DFT results

Formula & Space group & System & Functional & Remark & Surface energy [J/m2] \\
\hline
CdI2-type magnesium iodide(0001) surface & - & - & r2SCAN+rVV10 & - & 0.1 \\
AuAl(011) surface & #62 & - & DFT-r2SCAN & - & 1.0 \\
orthorhombic perovskite neodymium scandate(120) surface & - & - & DFT-r2SCAN & - & 1.6 \\
Li3SrPd(110) surface & #107 & - & DFT-r2SCAN & - & 0.5 \\
ilmenite cadmium titanate(01-12) surface & - & - & DFT-r2SCAN & - & 1.1 \\
CuFe2GaTe4 & I-42m & (101) surface & r2SCAN+rVV10 & may be polar & 0.6 \\
MnFe5(210) surface & #123 & - & DFT-r2SCAN & - & 2.4 \\
Cu3Au-type VPt3(211) surface & - & - & DFT-r2SCAN & - & 2.2 \\
Ba2CdS3(001) surface & #62 & - & r2SCAN+rVV10 & - & 0.6 \\
FeRh3Al4(111) surface & #123 & - & DFT-r2SCAN & - & 2.3 \\
ZnSnSbP & Cc & (010) surface & r2SCAN+rVV10 & - & 0.8 \\
gallium(III) telluride(13-3) surface & #9 & - & r2SCAN+rVV10 & - & 0.5 \\
Sc3ZnGa2 & P-3m1 & (11-21) surface & DFT-r2SCAN & - & 1.5 \\
MnIr4(121) surface & #87 & - & DFT-PBEsol & - & 2.6 \\
AgPF6 & Fm-3m & (320) surface & r2SCAN+rVV10 & perhaps lowered by a distortion & 0.2 \\
SrCaSn & Pnma & (100) surface & r2SCAN+rVV10 & - & 0.7 \\
TaTc(221) surface & #221 & - & DFT-r2SCAN & - & 3.5 \\
NbNi(110) surface & #63 & no spin & DFT-r2SCAN & - & 2.5 \\
yttrium(III) selenide(013) surface & #70 & - & r2SCAN+rVV10 & - & 0.6 \\
lithium telluride(0001) surface & #194 & - & DFT-r2SCAN & perhaps lowered by a distortion & 0.2 \\
ErNi3Si(101) surface & #107 & no spin & DFT-r2SCAN & - & 2.0 \\
Ba3Sb2O8(01-15) surface & #166 & - & DFT-r2SCAN & - & 0.6 \\
calcium azide(021) surface & #70 & - & DFT-r2SCAN & - & 0.3 \\
Ga2AlN3(310) surface & #36 & - & DFT-r2SCAN & - & 2.0 \\